Simulation summary

Cs2Li3GaO4 (space group Ibam), ion: Li, by: vacancy, directions: 1 by r2SCAN (on a learned potential's structures, which DFT didn't relax again where its forces were small, with any size correction from that potential's own relaxations) => E_m(V_Li) along the lowest-barrier path 0.30 eV